Crystal  Space group  Case  Theory  Remark  Result
C40 TaSi2(0001) / 7 atomic planes of Ta-terminated rock-salt TaN(111) / C40 TaSi2(0001) junction  -  stack listed bottom to top, 3:7:3 surface unit cells, maximum strain 0.4%, twist between close-packed rows of successive crystals 17° then 17°  r2SCAN  an idealized interface  net Bader charge per area of the lower TaSi2 -3.0 e/nm²; net Bader charge per area of the TaN 6.2 e/nm²; net Bader charge per area of the upper TaSi2 -3.1 e/nm²
amorphous InGaZnO4 (a-InGaZnO4)  -  O atom (bonded to 2 In, 1 Ga and 1 Zn; 2.71 Å from the defect) at an O vacancy (charge 0; the missing O was bonded to 2 In and 1 Ga; nearest metals In at 1.9 Å, In at 1.9 Å, Ga at 3.0 Å, In at 3.1 Å and Ga at 3.5 Å)  r2SCAN  not checked against measurements; a learned potential made the glass; with the core hole its sign may differ  initial-state O 1s binding-energy shift (relative to its element's mean in the defect-free film) -0.32 eV; initial-state O 1s binding-energy shift (relative to the same atom without the defect) -0.03 eV
gaseous MoO2Cl(NMe2)⁻  -  doublet, anion of: chloro(dimethylamido)dioxomolybdenum  ωB97X-D3(BJ)  -  zero-point energy 2.412 eV
La2Au  Pnma, orthorhombic  crystal structure from r2SCAN, cell edges b, a, c in order of increasing length  PBEsol  -  mean Fermi velocity 2.98 ×10⁵ m/s
otherwise H-terminated 4H-SiC(000-1) with bilayer steps  -  reaction PH3(g) → PH2* + H* (dissociative adsorption; PH2 goes to the Si atom and H to the C atom) at an atom of a step's edge and a top atom bonded to it (bare Si and bare C), 2.62 nm² slab cell  r2SCAN+rVV10  not checked against measurements  adsorption energy before reaction (negative if bound) -0.83 eV; reaction energy (from the separated reactants to the product) -2.92 eV
charge-compensated Al-doped tetragonal ZrO2 (P42/nmc) with Al on 6.25% of cation sites and vacancies on 1.56% of O sites  -  epitaxially strained to the (111) plane of the polar phase at -1% biaxial strain, in its own lowest-energy orientation, single Zr30Al2O63 SQS  r2SCAN+rVV10  -  mean Born effective charge of Al 3.26 e; mean Born effective charge of Zr 5.35 e; mean Born effective charge of O -2.65 e
gas-phase dissociative electron attachment e⁻ + Ta(NtBu)Br2 → Ta(NtBu)Br + Br⁻  -  -  ωB97M-V//ωB97X-D3(BJ)  not checked against measurements; a ground state's spin is unsure; spin-contaminated  thermochemical threshold energy at 0 K 1.31 eV
benzaldehyde adsorbed on TiN(111), with a full layer of O in the places of the next N  -  undissociated, 1.08 molecules/nm²  rev-vdW-DF2  not checked against measurements; an idealized termination; a bond of the surface opens  adsorption energy (negative if bound) -0.90 eV
oxygen vacancy in amorphous indium–gallium–zinc oxide (In:Ga:Zn atomic ratio 1:3:6)  -  realization no. 6 of the 154-atom cell, electron chemical potential at the CBM, atomic reference ½O2  HSE06 (relaxed in HSE06)  a learned potential made the glass; not checked against measurements; corrected for the glass's own relaxation  lowest formation energy plus long-range migration barrier (charge +2) 3.74 eV
adlayer of N(CH3)3 on Al-terminated D023-ZrAl3(110)  -  simulation cell of 1.47 nm² in the surface plane  RPBE//rev-vdW-DF2  not checked against measurements  mean adsorption energy per adsorbate (negative if bound) (0.7 per nm²) -0.39 eV; mean adsorption energy per adsorbate (negative if bound) (1.4 per nm²) -0.32 eV; mean adsorption energy per adsorbate (negative if bound) (2.0 per nm²) -0.15 eV; mean adsorption energy per adsorbate (negative if bound) (2.7 per nm²) -0.05 eV
gas-phase dissociation WCl5(SMe) → WCl5 + SMe  -  -  r2SCAN-D4//ωB97X-D3(BJ)  not checked against measurements  bond dissociation energy at 0 K 1.62 eV
α-cristobalite SiO2(101) with 4.9 F per nm²  -  etch step (*O)2SiF2 + HF(g) + HF(g) → (*O)SiF3 + *OH + HF(g) (HF breaking the Si-O back bond, with a second HF as the proton's relay; once the site has reacted with 1 HF), 1.63 nm² cell  HSE06-D3(BJ)//r2SCAN+rVV10 with a ωB97M-V cluster correction  r2SCAN+rVV10 missed its lab check on barriers  activation barrier (from the adsorbed state) 0.96 eV; transition-state energy (relative to the separated reactants) 0.41 eV; reverse barrier (from the adsorbed products) 0.81 eV
RuO4 adsorbed on Ru/Si-terminated CsCl-type RuSi(110)  -  -  detailed balance with unit sticking on RPBE//rev-vdW-DF2  the same calculation in rev-vdW-DF2 missed its lab check on binding energies  log10 of the desorption rate constant in s⁻¹ (200 °C) -15.5; log10 of the desorption rate constant in s⁻¹ (300 °C) -9.8; log10 of the desorption rate constant in s⁻¹ (400 °C) -5.8
H-passivated Si(111) surface with one H per top-layer Si  -  ordered monolayer of the alkene C20H40 (Si-H* + R-CH=CH2 → Si-CH2CH2R*, R = octadecyl), molecular coverage 5.21 nm⁻², 2 per periodic cell  optB88-vdW on rev-vdW-DF2 geometries  not checked against measurements  reaction energy per molecule (from the uncoated surface and the gas, negative if favourable) -2.62 eV
Gd(Hf) substitutional point defect at the 180° domain wall with (100) wall plane in FE orthorhombic Pca2_1 Hf0.5Zr0.5O2  -  with the tetragonal pattern reversed and the polar layers in register, cations ordered in planes that alternate along c, charge -1, defect at (0, 0, 0) of the non-polar parent's cell, one defect per 51 Å² of wall, wall moving with oxygen crossing the cation plane  PBEsol on r2SCAN+rVV10 geometries  not checked against measurements  barrier for the same area of wall without the defect 0.116 eV
gas-phase dissociative ionization e⁻ + SiF3(OSiMe3) → SiF2(OSiMe3)⁺ (rearranged) + F + 2 e⁻  -  -  ωB97M-V//ωB97X-D3(BJ)  not checked against measurements  thermochemical threshold energy at 0 K 12.87 eV
aqueous reaction H2O2 + H16OSi10 (SMILES O[SiH]1[SiH]2[SiH2][SiH]3[SiH2][SiH]([SiH2]2)[SiH2][SiH]1[SiH2]3) → H2O + H16O2Si10 (SMILES O[Si]1(O)[SiH]2[SiH2][SiH]3[SiH2][SiH]([SiH2]2)[SiH2][SiH]1[SiH2]3)  -  undissociated species, c = 1 mol/L, pure H2O as implicit solvent only  DLPNO-CCSD(T)/CBS//B3LYP-D4 plus ωB97M-V/SMD solvation  checked against only a few measurements  Gibbs energy of reaction at 25 °C -441.9 kJ/mol
the gas-phase dissociative ionization e⁻ + ZnEt(OH) → ZnEt + OH⁺ + 2 e⁻  -  -  B2GP-PLYP-D3(BJ)//ωB97X-D3(BJ)  not checked against measurements  thermochemical threshold energy at 0 K 17.23 eV
gaseous RhMe(CO)2  -  name: dicarbonyl(methyl)rhodium  r2SCAN-D4//ωB97X-D3(BJ)  not checked against measurements  vertical ionization energy 8.48 eV; adiabatic ionization energy 8.08 eV; vertical electron affinity 1.05 eV; adiabatic electron affinity 1.49 eV; anion vertical detachment energy 1.86 eV
CaZn5  P6/mmm, hexagonal  -  RPBE  not checked against measurements  squared Drude plasma energy (along a) 33.0 eV²; squared Drude plasma energy (along c) 45.1 eV²
surface reaction CCH2CHC* + O* ⟶ CCHCHC* + OH* on the Ru(0001) slab  -  -  r2SCAN+rVV10//rev-vdW-DF2  the same calculation in rev-vdW-DF2 missed its lab check  activation barrier from the separately adsorbed reactants 1.75 eV
gas-phase dissociative ionization e⁻ + SiEt(OMe) → Si(OMe)⁺ + C2H5 + 2 e⁻  -  -  PBE0-D3(BJ)//ωB97X-D3(BJ)  not checked against measurements  thermochemical threshold energy at 0 K 9.19 eV
reaction Zr(N(CH3)2)* + H* → Zr* + HN(CH3)2* on Si-terminated ZrSi2(021) (axes c < a < b)  -  -  harmonic transition-state theory on r2SCAN+rVV10//rev-vdW-DF2  the same calculation in rev-vdW-DF2 missed its lab check on barriers  log10 of the forward rate constant in s⁻¹ (200 °C, per site at unit coverages) -11.7; log10 of the forward rate constant in s⁻¹ (300 °C, per site at unit coverages) -7.6; log10 of the forward rate constant in s⁻¹ (400 °C, per site at unit coverages) -4.7; log10 of the backward rate constant in s⁻¹ (300 °C, per site at unit coverages) 3.8
amorphous gallium-zinc oxide (1:1 Ga:Zn)  -  O vacancy (charge +1; the missing O was bonded to 2 Ga and 1 Zn; nearest metals Ga at 1.8 Å, Zn at 2.0 Å, Ga at 2.7 Å, Ga at 3.5 Å and Ga at 3.6 Å)  LAK on r2SCAN geometries  not checked against measurements; a learned potential made the glass; this form is never the stable one in HSE06  standard deviation of the whole ESR pattern from In, Ga and H hyperfine splittings 108.3 mT; standard deviation of the whole ESR pattern from In, Ga and H hyperfine splittings (without the nucleus that adds most) 1.2 mT; participation ratio of the spin (as a share of a cell of about 160 atoms) 0.030
rock salt GaN with Zn on 16.7% of the cation sites and Hf on 16.7% of the cation sites  -  stress-free, one quasi-random Ga32Zn8Hf8N48 cell  LDA  the same calculation in r2SCAN+rVV10 missed its lab check  energy relative to the wurtzite phase 508.1 meV per formula unit
AlMe3 adsorbed on chlorinated rutile TiO2(110), with 2.6 terminal Cl and 2.6 bridging Cl per nm²  -  coverage 0.87 per nm², intact  RPA@PBEsol//r2SCAN+rVV10  not checked against measurements; depends on the slab's thickness; counts from the monomer, though the vapour can be largely dimers; at best metastable, as a reacted form is lower in r2SCAN+rVV10  adsorption energy (negative if bound) -0.98 eV
bare tetragonal W2N(001), of the β-Mo2N type  -  reaction SiMe3(NMe2) → SiMe3* + NMe2* (SiMe3(NMe2) = (dimethylamino)trimethylsilane), 10 Pa gas pressure, 1.46 nm² cell  transition-state theory on r2SCAN+rVV10  this method missed its lab check on sticking probabilities; a lower path may exist; a structure isn't fully relaxed; the product can fall back, so it assumes a further step that takes 1 s; the slab has a lower form; with estimated vibrations  log10 of the net rate per site in s⁻¹, ignoring competing reactions (150 °C) 2.1; log10 of the net rate per site in s⁻¹, ignoring competing reactions (250 °C) 1.4; log10 of the net rate per site in s⁻¹, ignoring competing reactions (350 °C) -0.9; log10 of the net rate per site in s⁻¹, ignoring competing reactions (450 °C) -3.1
loss of one H from SiH2OC(CH3)(CHC(CH3)(O))* to form SiHOC(CH3)(CHC(CH3)(O))* and H* on molybdenum (110)  -  -  r2SCAN+rVV10//rev-vdW-DF2  not checked against measurements  reaction energy (each species adsorbed separately) -0.25 eV
non-crystalline In–Ga–Zn oxide with [In]:[Ga]:[Zn] = 4:2:3  -  O atom (bonded to 2 In, 1 Ga and 1 Zn at 1.88 to 2.31 Å), quenched sample no. 3, free of defects  r2SCAN with semicore states  such values missed their lab check; a learned potential made the glass  quadrupole coupling C_Q of ¹⁷O 2.53 MHz
gas-phase dissociation Nb(NtBu)(OH)2⁻ → Nb(OH)2 + NtBu⁻  -  -  ωB97M-V//ωB97X-D3(BJ)  not checked against measurements  dissociation energy at 0 K 5.58 eV
N in place of one Al atom 5.8 Å below the Al-terminated RuAl(100) surface  -  N relaxes off the site  r2SCAN+rVV10 on rescaled rev-vdW-DF2 geometries  the same calculation in rev-vdW-DF2 missed its lab check on pure metals  substitution energy (N taken from gaseous NH3 minus 3/2 H2, Al returned to solid Al) 4.97 eV
aqueous cleavage of the Si-H bond of Si-H at a corner of a ten-atom cage cut from silicon and capped with H, as on a (111) face (a cluster model of silicon) by water  -  associative route in pure H₂O, 3 explicit waters in addition to the reactants  ωB97M-V/SMD//B3LYP-D4  this method missed its lab check  Gibbs energy of the reactant complex relative to the separated reactants (25 °C) 18.3 kJ/mol; Gibbs energy of the intermediate relative to the separated reactants (adduct, 25 °C) 118.6 kJ/mol; Gibbs energy of the second transition state relative to the separated reactants (Si-H breaks and 2 H transfers, 25 °C) 148.5 kJ/mol; Gibbs energy of the product complex relative to the separated reactants (25 °C) -22.2 kJ/mol